Computed values

[transition-state theory on RPBE-D3(0) on r2SCAN+rVV10 geometries] one H2 molecule on free-standing graphene with a four-atom hole (one C and its three neighbours) (remark: not checked against measurements; rough, by a factor of ten or more; no tunnelling): log10 of the permeation rate per pore in s⁻¹ from the gas at 1 bar and 25 °C = -16.7, log10 of the permeation rate per pore in s⁻¹ from the gas at 1 bar and 400 °C = -3.8
[transition-state theory on rev-vdW-DF2 on r2SCAN+rVV10 geometries] single F atom interacting with a perfect free-standing graphene monolayer (remark: not checked against measurements; bonds of the sheet break open; the atom probably desorbs more easily than it passes; rough, by a factor of ten or more; no tunnelling): decimal logarithm of the 25 °C crossing rate in s⁻¹ over the through-sheet barrier from the as-landed state = -141.5, decimal logarithm of the 400 °C crossing rate in s⁻¹ over the through-sheet barrier from the as-landed state = -55.7